Computed values

| crystal | functional | remark | migration energy of the Ir–vacancy pair on Rh sites along [001] [eV] |
|---|---|---|---|
| grain boundary diffusion of Ir along the Σ5 (210)[001] symmetric tilt grain boundary in fcc Rh | r2SCAN meta-GGA | this method missed its lab check; may depend on the cell's width | 1.29 |